Simulation summary

A two-dimensional (2D) nanosheet of Sn$_{2}$InSbTe$_{5}$ [Cmc2$_{1}$] (1-layer-thick film) was studied in hybrid DFT (HSE06), where its valence band maximum below the vacuum level equals 4.86 eV.
Ag$_{3}$PTe$_{4}$(110) [Pmn2$_{1}$] (11.3 Å thick) was studied in DFT (PBEsol), where its valence band maximum below the vacuum level equals 4.87 eV.
Ca$_{3}$N$_{2}$(10$\bar{1}$1) [P$\bar{3}$m1] (8.9 Å thick) was studied in DFT-LDA, where its valence band maximum below the vacuum level equals 2.58 eV.
Within DFT-LDA, the (010) surface of TiGa2F8 [C2/m] (10.3 Å film) is found to have a valence band maximum below the vacuum level of 6.94 eV.